Computed values

| Crystal | Symmetry | Functional | Result |
|---|---|---|---|
| W₂IrRh | #123 | PET-OMAD-S (machine-learned potential) | C44 189.8 GPa; Poisson's ratio (Voigt–Reuss–Hill average) 0.274; longitudinal sound speed in the polycrystalline material 5.227 km s⁻¹; speed of sound (shear waves, polycrystal) 2.917 km s⁻¹; Debye temperature Θ_D from the average sound velocity 395.5 K |
| LuInW₂O₈ | #164 | PET-OMat-S (machine-learned potential) | C44 8.58 GPa; Poisson's ratio (Voigt–Reuss–Hill average) 0.304; longitudinal sound speed in the polycrystalline material 2.954 km s⁻¹; speed of sound (shear waves, polycrystal) 1.569 km s⁻¹; Debye temperature Θ_D from the average sound velocity 192.8 K |
| LaPt₂Zn₂ | #123 | MACE-MPA-0 (machine-learned potential) | C44 30.48 GPa; Poisson's ratio (Voigt–Reuss–Hill average) 0.362; longitudinal sound speed in the polycrystalline material 3.512 km s⁻¹; speed of sound (shear waves, polycrystal) 1.634 km s⁻¹; Debye temperature Θ_D from the average sound velocity 202.1 K |
| Ca₂Pd₃Au | #166 | PET-OMat-S (machine-learned potential) | C44 34.49 GPa; Poisson's ratio (Voigt–Reuss–Hill average) 0.314; longitudinal sound speed in the polycrystalline material 4.117 km s⁻¹; speed of sound (shear waves, polycrystal) 2.143 km s⁻¹; Debye temperature Θ_D from the average sound velocity 263.5 K |
| BeHg₂Zn₂Se₅ | #119 | MACE-MPA-0 (machine-learned potential) | C44 29.27 GPa; Poisson's ratio (Voigt–Reuss–Hill average) 0.325; longitudinal sound speed in the polycrystalline material 3.680 km s⁻¹; speed of sound (shear waves, polycrystal) 1.875 km s⁻¹; Debye temperature Θ_D from the average sound velocity 214.3 K |
| InSiO₃ | #162 | PBE0-1/3 | C44 46.96 GPa; highest Γ-point phonon frequency of the simulation cell 916.5 1/cm; Poisson's ratio (Voigt–Reuss–Hill average) 0.304; longitudinal sound speed in the polycrystalline material 6.882 km s⁻¹; speed of sound (shear waves, polycrystal) 3.654 km s⁻¹; Debye temperature Θ_D from the average sound velocity 512.5 K |
| Li₅Pd | #189 | PET-MAD-S 1.6 (machine-learned potential) | C44 12.74 GPa; Poisson's ratio (Voigt–Reuss–Hill average) 0.314; longitudinal sound speed in the polycrystalline material 4.341 km s⁻¹; speed of sound (shear waves, polycrystal) 2.261 km s⁻¹; Debye temperature Θ_D from the average sound velocity 299.1 K |
| ZnAlBiS | R3m | PET-OMAD-S (machine-learned potential) | C44 21.53 GPa; Poisson's ratio (Voigt–Reuss–Hill average) 0.306; longitudinal sound speed in the polycrystalline material 3.771 km s⁻¹; speed of sound (shear waves, polycrystal) 1.992 km s⁻¹; Debye temperature Θ_D from the average sound velocity 225.4 K |